First-principles data

- Y3MnAu5 (R-3): r²SCAN theoretical density 11.42 g/cm3, energy above the lowest-energy combination of other phases 16 meV/atom, cohesive energy 4.45 eV atom⁻¹, N(E_F) 0.54 per eV per atom
- Cu4Zn3 (R-3m, rhombohedral): r²SCAN net spin moment 0.00 μB per atom
- Cu2TiTe2 (P-3m1, trigonal): PBE mean atomic volume 21.2 Å^3/atom
- LuMgAl (Imma, orthorhombic): PBE enthalpy of formation -0.23 eV atom⁻¹
- K2NaIF2 (P4/mmm, tetragonal): diffusion Monte Carlo on cohesion (with LDA's fixed nodes) DMC cohesive energy 3.52 eV atom⁻¹
- Ba2BeH6 (C2, monoclinic), start: HSE06: derived from G₀W₀@HSE06 ΔE_g (G₀W₀ − HSE06) 1.43 eV
- GdPtBi (F-43m, cubic): r²SCAN+rVV10 mean atomic volume 25.2 Å^3/atom
- Cs2NiCl6 (Fm-3m, cubic): r²SCAN+rVV10 theoretical density 3.52 g/cm3, energy above the lowest-energy combination of other phases 3 meV/atom, cohesive energy 3.12 eV atom⁻¹
- ordered UAs0.5P0.5 (C2/c, monoclinic): r²SCAN enthalpy of formation -1.26 eV atom⁻¹
- TlW2O6 (Ima2, orthorhombic): r²SCAN mean atomic volume 15.3 Å^3/atom
- TaRh3H (Pm-3m, cubic): r²SCAN rigidity modulus 142 GPa, elastic modulus 366 GPa
- RbCr3O8 (C2/m, monoclinic): r²SCAN theoretical density 3.28 g/cm3, energy above the lowest-energy combination of other phases -28 meV/atom, cohesive energy 4.89 eV atom⁻¹
- Bi2OCl2F2 (C2/m, monoclinic): r²SCAN calculated minimum direct band gap 3.71 eV
- Yb6Ni3Al7O24 (R-3c, rhombohedral): r²SCAN+U enthalpy of formation -3.00 eV atom⁻¹
- GdNiBi (F-43m): r²SCAN theoretical density 10.32 g/cm3, cohesive energy 4.37 eV atom⁻¹
- Te2Se (C2, monoclinic): r²SCAN+rVV10 theoretical density 5.90 g/cm3, energy above the lowest-energy combination of other phases -9 meV/atom, cohesive energy 2.59 eV atom⁻¹
- Li4Pt2AlPb (I-42d, tetragonal): r²SCAN net spin moment 0.00 μB per atom
- LaAuAs2 (Amm2, orthorhombic): r²SCAN mean atomic volume 22.8 Å^3/atom
- FeGeP2 (I-42d), transition: Néel: PBE force theorem, mean field Néel temperature in the mean-field approximation (force theorem) 975 K
- NaCuFe2Te3S (Cm, monoclinic): r²SCAN maximum altermagnetic spin splitting 0.30 eV, average altermagnetic spin splitting 0.062 eV, energy of the lowest non-altermagnetic order relative to the lowest altermagnetic order 0.4 meV per magnetic atom
- Y4Cu5Ge3 (P-6m2, hexagonal): r²SCAN enthalpy of formation -0.62 eV atom⁻¹
- BaCd(CO3)2 (P6_3/m, hexagonal): r²SCAN enthalpy of formation -1.95 eV atom⁻¹
- TlFe(SeO4)2 (P321, trigonal): r²SCAN+U enthalpy of formation -0.99 eV atom⁻¹
- BaNiF6 (R-3): r²SCAN+rVV10 theoretical density 5.01 g/cm3, energy above the lowest-energy combination of other phases -146 meV/atom, cohesive energy 4.38 eV atom⁻¹